Calculations on the reaction Si3H8* + Br* → SiH3SiH2SiH2* + HBr* on Si/Ti-terminated C54-TiSi2(131) (axes a < b < c) with rev-vdW-DF2 (remark: the saddle has no imaginary mode on a rigid slab; close to its periodic image, so may depend on the cell's size) yield a Si–H distance in the transition state, breaking bond of 2.52 angstrom, a H-Br bond length in the transition state (forming bond) of 1.51 angstrom, a net Bader charge on the adsorbate in the activated complex of -1.38 e and a zero-point energy correction to the forward activation energy of -0.04 eV. Calculations on cleavage of SiHCl3* into SiCl3* + H* on a tetragonal WSi2(112) slab terminated by Si and pre-covered by 4.8 CH3 per nm² (1.24 nm² cell) with rev-vdW-DF2 (remark: the layer rearranges into a higher form than its reference, and a lower one may exist) yield a Si–H distance in the transition state, breaking bond of 1.62 angstrom, a magnitude of the imaginary frequency at the transition state in the rigid-slab approximation of 189 cm⁻¹, a net Bader charge on the adsorbate in the activated complex of -0.31 e and a zero-point energy correction to the forward activation energy of -0.09 eV. With rev-vdW-DF2, we obtain for the Si2H6* → SiH3SiH2* + H* step on CoSi2(111) with Si termination and 4.0 Cp per nm² preadsorbed (1.49 nm² cell) (remark: the layer has a lower arrangement that the search missed) a Si–H distance in the transition state, breaking bond of 1.83 angstrom, a magnitude of the imaginary frequency at the transition state in the rigid-slab approximation of 524 cm⁻¹, a net Bader charge on the adsorbate in the activated complex of -0.13 e and a zero-point energy correction to the forward activation energy of -0.11 eV. With rev-vdW-DF2, we obtain for the reaction Si3H8* + Cl* → SiH3SiH2SiH2* + HCl* on Co/Si-terminated CoSi(100) precovered with 8.5 Cl per nm² (1.17 nm² cell) (remark: the barrier may be too high, as the path starts above the reactants' lowest state; the surface itself rearranges; the layer rearranges into a higher form than its reference, and a lower one may exist) a Si–H distance in the transition state, breaking bond of 2.11 angstrom, a H-Cl bond length in the transition state (forming bond) of 1.52 angstrom, a magnitude of the imaginary frequency at the transition state in the rigid-slab approximation of 832 cm⁻¹, a net Bader charge on the adsorbate in the activated complex of -0.05 e and a zero-point energy correction to the forward activation energy of -0.07 eV.